{"formula": "Al2MoO6", "sg": "P42/mnm", "case": "Cl on O's site, site 8j at 0.3 0.3 0.33, in the growth that favours it most", "xc": "r2SCAN with HSE06 band edges", "remark": "further charges may be stable", "defect formation energy ΔHD,q (q = +1, EF = EV) [eV]": 0.56}